DFT results

compound & case & functional & remark & result \\
\hline
gas-phase reaction Nb(NMe2)5 + H2O → Nb(NMe2)4(OH) + HNMe2 & - & ωB97M(2)//PBE0-D3(BJ) & not checked against measurements & heat of reaction at 298 K (ΔH, negative if exothermic) -42.4 kJ/mol \\
gas-phase reaction GeH3(SMe) → GeH2 + MeSH & - & CCSD(T)//PBE0-D3(BJ) & not checked against measurements & heat of reaction at 298 K (ΔH, negative if exothermic) 186.3 kJ/mol \\
gas-phase reaction In(iBu)Cl2 → InHCl2 + Me2C=CH2 & - & PBE0-D3(BJ) & not checked against measurements & heat of reaction at 298 K (ΔH, negative if exothermic) 111.2 kJ/mol; reaction entropy at 298 K and 1 bar 167 J/(mol K) \\
gas-phase reaction Sb(tBu)3 → SbH(tBu)2 + Me2C=CH2 & - & CCSD(T)//PBE0-D3(BJ) & not checked against measurements & heat of reaction at 298 K (ΔH, negative if exothermic) 72.2 kJ/mol \\
gas-phase reaction W(O)HF3 → WOF2 + HF & - & ωB97M-V//PBE0-D3(BJ) & not checked against measurements & heat of reaction at 298 K (ΔH, negative if exothermic) 181.9 kJ/mol; free energy change ΔG for the reaction at 298 K, 1 bar 138 kJ/mol; free energy change ΔG for the reaction at 500 K, 1 bar 108 kJ/mol; free energy change ΔG for the reaction at 700 K, 1 bar 78 kJ/mol \\
the gas-phase oxidative addition RhCl(CO)2 + SiH2Cl2 → Rh(SiH2Cl)Cl2(CO)2 & - & ωB97M-V//ωB97X-D3(BJ) & this method missed its lab check on transition metals' reaction enthalpies & heat of reaction ΔH at 298 K -39.2 kJ/mol; ΔG$_{rxn}$ (100 °C, 1 bar) 25.9 kJ/mol; ΔG$_{rxn}$ (200 °C, 1 bar) 43.9 kJ/mol; ΔG$_{rxn}$ (300 °C, 1 bar) 61.8 kJ/mol; ΔG$_{rxn}$ (400 °C, 1 bar) 79.5 kJ/mol \\
gas-phase formation of TaHF$_4$ and BH$_2$F from TaF$_5$ and BH$_3$ via ligand exchange & - & PBE0-D3(BJ)//ωB97X-D3(BJ) & not checked against measurements & heat of reaction ΔH at 298 K 18.8 kJ/mol \\
gas-phase reaction Mg(OEt)2 + NH3 → Mg(NH2)(OEt) + EtOH & - & ωB97M-V//PBE0-D3(BJ) & not checked against measurements & heat of reaction at 298 K (ΔH, negative if exothermic) 56.9 kJ/mol; free energy change ΔG for the reaction at 298 K, 1 bar 48 kJ/mol; free energy change ΔG for the reaction at 500 K, 1 bar 40 kJ/mol; free energy change ΔG for the reaction at 700 K, 1 bar 31 kJ/mol \\
gas-phase reaction of Ru(CO)$_3$ with CH$_4$ giving the oxidative-addition product RuH(CH$_3$)(CO)$_3$ & - & r2SCAN-D4//ωB97X-D3(BJ) & the same calculation in ωB97M-V missed its lab check on transition metals' reaction enthalpies & heat of reaction ΔH at 298 K -60.3 kJ/mol \\
the gas-phase reaction AsH2Me → AsH + CH4 & - & ωB97M(2)//PBE0-D3(BJ) & not checked against measurements & heat of reaction at 298 K (ΔH, negative if exothermic) 119.9 kJ/mol \\
WO$_2$Cl$_2$ + HCOOH → WO$_2$(HCOO)Cl + HCl (gas-phase protonolysis) & - & PBE0-D3(BJ)//ωB97X-D3(BJ) & the same calculation in ωB97M-V missed its lab check on transition metals' reaction enthalpies & heat of reaction ΔH at 298 K 22.4 kJ/mol \\
the gas-phase reaction AsMe3 + H2O → AsMe2(OH) + CH4 & - & ωB97M(2)//PBE0-D3(BJ) & not checked against measurements & heat of reaction at 298 K (ΔH, negative if exothermic) -27.3 kJ/mol \\
the gas-phase oxidative addition Ir(acac)(CO) + Si2H6 → Ir(SiH3)2(acac)(CO) & acac: acetylacetonate & ωB97M-V//ωB97X-D3(BJ) & this method missed its lab check on transition metals' reaction enthalpies & heat of reaction ΔH at 298 K -291.9 kJ/mol; ΔG$_{rxn}$ (100 °C, 1 bar) -227.3 kJ/mol; ΔG$_{rxn}$ (200 °C, 1 bar) -209.5 kJ/mol; ΔG$_{rxn}$ (300 °C, 1 bar) -191.7 kJ/mol; ΔG$_{rxn}$ (400 °C, 1 bar) -174.1 kJ/mol \\
gas-phase oxidative addition Ru(dmbd)(CO)2 + H2 → RuH2(dmbd)(CO)2 & dmbd: 2,3-dimethylbutadiene & ωB97M-V//ωB97X-D3(BJ) & this method missed its lab check on transition metals' reaction enthalpies; a species has a lower, rearranged form; the path may end in a higher isomer of the product & heat of reaction ΔH at 298 K -57.9 kJ/mol; ΔG$_{rxn}$ (100 °C, 1 bar) -11.8 kJ/mol; ΔG$_{rxn}$ (200 °C, 1 bar) 0.5 kJ/mol; ΔG$_{rxn}$ (300 °C, 1 bar) 13.0 kJ/mol; ΔG$_{rxn}$ (400 °C, 1 bar) 25.4 kJ/mol \\
ligand redistribution RuCl2(CO)3(g) + BH3(g) → RuHCl(CO)3(g) + BH2Cl(g) & - & ωB97M-V//ωB97X-D3(BJ) & not checked against measurements & heat of reaction ΔH at 298 K -89.5 kJ/mol; ΔG$_{rxn}$ (100 °C, 1 bar) -96.9 kJ/mol; ΔG$_{rxn}$ (200 °C, 1 bar) -98.9 kJ/mol; ΔG$_{rxn}$ (300 °C, 1 bar) -100.9 kJ/mol; ΔG$_{rxn}$ (400 °C, 1 bar) -102.8 kJ/mol \\
gas-phase reaction Si(OiPr)4 + H2S → Si(OiPr)3(SH) + iPrOH & - & ωB97M(2)//PBE0-D3(BJ) & not checked against measurements & heat of reaction at 298 K (ΔH, negative if exothermic) 60.2 kJ/mol \\